Calculated properties

ScSe (scandium monoselenide) in P63/mmc was studied in r²SCAN, intrinsic part, bands filled at 300 K, where its spin Hall conductivity in r2SCAN with the spin along its own flow equals 6 ħ/e S/cm and its spin Hall conductivity in r2SCAN equals -25 ħ/e S/cm.
YPdTl in P-62m was studied in r²SCAN, intrinsic part, bands filled at 300 K, where its spin Hall conductivity in r2SCAN with the spin along its own flow equals 192 ħ/e S/cm and its spin Hall conductivity in r2SCAN equals 443 ħ/e S/cm.
Within r²SCAN, intrinsic part, bands filled at 300 K, the thorium aluminum carbide ThAl4C4 in I4/m is found to have a spin Hall conductivity in r2SCAN with the spin along its own flow of 0 ħ/e S/cm and a spin Hall conductivity in r2SCAN of 11 ħ/e S/cm.
Hf3SiN in Cmcm was studied in r²SCAN, intrinsic part, bands filled at 300 K, where its spin Hall conductivity in r2SCAN with the spin along its own flow equals 138 ħ/e S/cm and its spin Hall conductivity in r2SCAN equals -591 ħ/e S/cm.
Hf2AlGe3 in Amm2 was studied in r²SCAN, intrinsic part, bands filled at 300 K, where its spin Hall conductivity in r2SCAN with the spin along its own flow equals 132 ħ/e S/cm and its spin Hall conductivity in r2SCAN equals -532 ħ/e S/cm.
the Ta-Ag-Au compound Ta6AgAu in Pm-3 was studied in r²SCAN, intrinsic part, bands filled at 300 K (remark: without its moments), where its spin Hall conductivity in r2SCAN with the spin along its own flow equals 60 ħ/e S/cm and its spin Hall conductivity in r2SCAN equals -772 ħ/e S/cm.
Within r²SCAN, intrinsic part, bands filled at 300 K, MgSn2Sb2 in Cmc21 is found to have a spin Hall conductivity in r2SCAN with the spin along its own flow of 75 ħ/e S/cm and a spin Hall conductivity in r2SCAN of 156 ħ/e S/cm.
AsTeSe3 in P21/m was studied in r²SCAN, intrinsic part, bands filled at 300 K, where its spin Hall conductivity in r2SCAN with the spin along its own flow equals 110 ħ/e S/cm and its spin Hall conductivity in r2SCAN equals 21 ħ/e S/cm.
Within r²SCAN, intrinsic part, bands filled at 300 K, Hf5O2 in C2/c is found to have a spin Hall conductivity in r2SCAN with the spin along its own flow of 219 ħ/e S/cm and a spin Hall conductivity in r2SCAN of -369 ħ/e S/cm.
the palladium telluride Pd8Te in I4/mmm was studied in r²SCAN, intrinsic part, bands filled at 300 K, where its spin Hall conductivity in r2SCAN with the spin along its own flow equals 138 ħ/e S/cm and its spin Hall conductivity in r2SCAN equals 819 ħ/e S/cm.
Nb3SbTe3 in P63/m was studied in r²SCAN, intrinsic part, bands filled at 300 K, where its spin Hall conductivity in r2SCAN with the spin along its own flow equals 195 ħ/e S/cm and its spin Hall conductivity in r2SCAN equals -124 ħ/e S/cm.
the scandium tantalum carbide ScTa4C4 in C2/m was studied in r²SCAN, intrinsic part, bands filled at 300 K, where its spin Hall conductivity in r2SCAN with the spin along its own flow equals 351 ħ/e S/cm and its spin Hall conductivity in r2SCAN equals -481 ħ/e S/cm.
Within r²SCAN, intrinsic part, bands filled at 300 K, the Ta-Zn-Al compound TaZn2Al in P4/mmm is found to have a spin Hall conductivity in r2SCAN with the spin along its own flow of 54 ħ/e S/cm and a spin Hall conductivity in r2SCAN of -299 ħ/e S/cm.
the La-Ni-Pb compound La5NiPb3 in P63/mcm was studied in r²SCAN, intrinsic part, bands filled at 300 K (remark: without its moments), where its spin Hall conductivity in r2SCAN with the spin along its own flow equals 187 ħ/e S/cm and its spin Hall conductivity in r2SCAN equals -167 ħ/e S/cm.
the Pt-Ag compound Pt13Ag3 in P-6m2 was studied in r²SCAN, intrinsic part, bands filled at 300 K, where its spin Hall conductivity in r2SCAN with the spin along its own flow equals 168 ħ/e S/cm and its spin Hall conductivity in r2SCAN equals 1875 ħ/e S/cm.
MAX-phase Ti2GaC was studied in r²SCAN, intrinsic part, bands filled at 300 K, where its spin Hall conductivity in r2SCAN with the spin along its own flow equals 103 ħ/e S/cm and its spin Hall conductivity in r2SCAN equals -154 ħ/e S/cm.